* trizinc diborate (Zn$_3$(BO$_3$)$_2$) in No. 58, ion: Cu, by: interstitial, directions: 1: HSE06 (on a learned potential's structures, which DFT didn't relax again where its forces were small, with any size correction from that potential's own relaxations, and in HSE06's lattice) migration barrier for interstitial Cu along the easiest path, by HSE06 1.05 eV
* holmium digermanate (Ho$_2$Ge$_2$O$_7$) in No. 227, ion: Cu, by: interstitial, directions: 1: a search for hops corrected in HSE06 (with a learned potential, which alone relaxed some or all structures) migration barrier for interstitial Cu along the easiest path, by HSE06 2.09 eV
* B2O3 in Pbcn, ion: Cu, by: interstitial, directions: 1: a search for hops corrected in HSE06 (with a learned potential, which alone relaxed some or all structures) migration barrier for interstitial Cu along the easiest path, by HSE06 0.52 eV
* Be$_4$B$_6$O$_{13}$ in No. 217, ion: Cu, by: interstitial, directions: 1: HSE06 (on a learned potential's structures, which DFT didn't relax again where its forces were small, with any size correction from that potential's own relaxations, and in HSE06's lattice) migration barrier for interstitial Cu along the easiest path, by HSE06 3.89 eV
* NaZn$_2$AlO$_4$ in No. 31, ion: Cu, by: interstitial, directions: 1: HSE06 (on a learned potential's structures, which DFT didn't relax again where its forces were small, with any size correction from that potential's own relaxations, and in HSE06's lattice) migration barrier for interstitial Cu along the easiest path, by HSE06 0.69 eV
* Rb$_6$Ta$_5$V$_5$O$_{28}$ in No. 6: a search for hops corrected in HSE06 (with a learned potential, which alone relaxed some or all structures) (remark: here with no correction for the supercell's size) migration barrier for interstitial Cu along the easiest path, by HSE06 2.53 eV
* Zn$_2$GaPN$_4$ in No. 82: a search for hops corrected in HSE06 (with a learned potential, which alone relaxed some or all structures) migration barrier for interstitial Cu along the easiest path, by HSE06 0.97 eV
* VB$_2$O$_4$ in No. 15: HSE06 (on a learned potential's structures, which DFT didn't relax again where its forces were small, with any size correction from that potential's own relaxations, and in HSE06's lattice) migration barrier for interstitial Cu along the easiest path, by HSE06 0.14 eV
* TlFe(BO3)2 in R-3: HSE06 (on a learned potential's structures, which DFT didn't relax again where its forces were small, with any size correction from that potential's own relaxations, and in HSE06's lattice) migration barrier for interstitial Cu along the easiest path, by HSE06 0.43 eV
* V$_3$Si$_2$O$_8$ in No. 64: HSE06 (on a learned potential's structures, which DFT didn't relax again where its forces were small, with any size correction from that potential's own relaxations, and in HSE06's lattice) migration barrier for interstitial Cu along the easiest path, by HSE06 1.30 eV
* pyrochlore dysprosium ruthenate, ion: Cu, by: interstitial, directions: 1: a search for hops corrected in HSE06 (with a learned potential, which alone relaxed some or all structures) migration barrier for interstitial Cu along the easiest path, by HSE06 2.15 eV
* Ca$_2$VO$_4$ in No. 55: HSE06 (on a learned potential's structures, which DFT didn't relax again where its forces were small, with any size correction from that potential's own relaxations, and in HSE06's lattice) migration barrier for interstitial Cu along the easiest path, by HSE06 1.49 eV
* Mg3V2O8 in P4332, ion: Cu, by: interstitial, directions: 1: HSE06 (on a learned potential's structures, which DFT didn't relax again where its forces were small, with any size correction from that potential's own relaxations, and in HSE06's lattice) migration barrier for interstitial Cu along the easiest path, by HSE06 2.33 eV
* dysprosium stannate (Dy$_2$Sn$_2$O$_7$) in No. 227, ion: Cu, by: interstitial, directions: 1: a search for hops corrected in HSE06 (with a learned potential, which alone relaxed some or all structures) migration barrier for interstitial Cu along the easiest path, by HSE06 1.79 eV
* CaRh2O4 in Pnma, ion: Cu, by: interstitial, directions: 1: HSE06 (on a learned potential's structures, which DFT didn't relax again where its forces were small, with any size correction from that potential's own relaxations, and in HSE06's lattice) migration barrier for interstitial Cu along the easiest path, by HSE06 0.41 eV
* M'-type yttrium orthotantalate, ion: Cu, by: interstitial, directions: 1: HSE06 (on a learned potential's structures, which DFT didn't relax again where its forces were small, with any size correction from that potential's own relaxations, and in HSE06's lattice) migration barrier for interstitial Cu along the easiest path, by HSE06 0.59 eV